Simulation summary

compound	symmetry	case	functional	remark	result
L12 Ni₃Sn	-	Ag_{Ni} center, on 1 of 24 sublattice sites	DFT-LDA	-	density of states within about 0.4 eV of the Fermi level 0.699 states/eV per atom
Pd₇Cu₂ intermetallic	#162	-	HSE06 hybrid DFT	-	elastic constant C33 255.2 GPa; elastic constant C44 39.32 GPa; Poisson's ratio (Hill average) 0.395
potassium metatitanate	#63	Hf_{Ti} center, on 1 of 6 sublattice sites	vdW-DF2	doubtful: it includes the strain energy of another functional's geometry	substitution energy -0.6 eV
Y₄Rh₃Au intermetallic	#123	V_{Au}⁰ center, 32-atom supercell, elemental reference states	vdW-DF2	doubtful: it includes the strain energy of another functional's geometry	formation energy 1.7 eV
CdNiC₂O₆	#148	V_{C}⁰ center, 40-atom host supercell	r2SCAN meta-GGA	-	mean outward shift of the defect site's first shell of neighbours 0.167 Å; largest shift of a host atom 0.407 Å
La₂IrSn₈ intermetallic	#65	Bi_{Sn} center (site 2 of 3), on 1 of 24 sublattice sites	r2SCAN+SOC	-	density of states within about 0.4 eV of the Fermi level 0.429 states/eV per atom
Sr₂FeAs₂O₆	#12	V_{O}⁰ center (3-fold site), 33-atom host supercell	DFT (PBEsol)	-	largest shift of a host atom 0.717 Å
CuZnF5	C2/c	neutral Zn vacancy, 28-atom cell	HSE12	not the ground state	calculated gap between filled and empty levels 1.165 eV; net spin moment of the cell 6 μB; largest spin moment on one atom 1.379 μB
gallium(I) tetrachloroaluminate	#14	(0 0 1) surface plane, 9.4 Å thick film	HSE06 hybrid DFT	doubtful: it includes the strain energy of another functional's geometry	surface energy 0.0 J/m2
tungsten	-	Sn_{W} center, on 1 of 54 sublattice sites	MS0	doubtful: it includes the strain energy of another functional's geometry	substitution energy 1.2 eV
AgZnGa intermetallic	#107	Cd_{Zn} center, on 1 of 9 sublattice sites	r2SCAN meta-GGA	-	lattice constant a 3.515 Å; lattice constant c 8.086 Å; mean distance from the doped site to its 10 nearest neighbours 2.855 Å; change in volume per atom 1.776 %
indium rhenium selenide (In₆ReSe₇)	#146	dopants close together	DFT (PBEsol)	doubtful: it includes the strain energy of another functional's geometry	interaction energy of the pair (negative for attraction) -2.076 eV
gold tin antimonide (AuSnSb₂)	#65	-	r2SCAN meta-GGA	-	volume 26 Å³/atom
gold indium antimonide (Au₄In₃Sb)	#25	-	DFT (PBEsol)	-	density of states within about 0.4 eV of the Fermi level 0.341 states/eV per atom
beryllium mercury telluride (BeHg₅Te₆)	#8	(0 1 0) surface plane, 6.7 Å thick film	SCAN+rVV10	-	ionization potential 5.2 eV
Cd₅ZnSe₅Te	#25	Ga_{Cd} center (site 5 of 5), on 1 of 10 sublattice sites	SevenNet-l3i5+D3(BJ) (machine-learned potential)	-	substitution energy 0.0 eV
Sc2Zr2N3	C2/m	(001) surface, 5.4 Å film	r2SCAN meta-GGA	-	work function 3.4 eV
copper germanium sulfide	#44	-	r2SCAN meta-GGA	-	density of states within about 0.4 eV of the Fermi level 0.110 states/eV per atom
cobalt	-	(0001) thin film, ≈15 Å thick, Co → Cu substitution at the outermost Co sites	HSE06 hybrid DFT	-	density of states within about 0.2 eV of the Fermi level 0.212 states/eV per atom; largest spin moment on one atom 2.132 μB
CdHg₂SeTe₂	#36	(0 1 0) surface plane, 7.8 Å thick film	r2SCAN meta-GGA	-	ionization potential 5.4 eV
VIr₃ intermetallic	#221	-	PBEsol+DMFT	-	largest lasting moment of a d shell in the paramagnet 0.141 μB; largest instantaneous moment of a d shell 1.818 μB
GdCd₃ intermetallic	#194	(0001) surface plane, 7.4 Å thick film	DFT (PBEsol)	doubtful	density of states within about 0.2 eV of the Fermi level 1.184 states/eV per atom
titanium cobalt silicide (TiCoSi)	#11	(0 1 0) surface plane, 3.6 Å thick film	PBEsol+SOC	-	magnetic moment 0.1 μB/atom
Zn13Al2	R-3m	neutral Zn vacancy (9-fold site), 30-atom cell, Zn-rich	DFT (PBEsol)	doubtful: the cells may differ in a second way, such as a distortion that only some of them made, so their differences needn't come from the stated change	formation energy 0.5 eV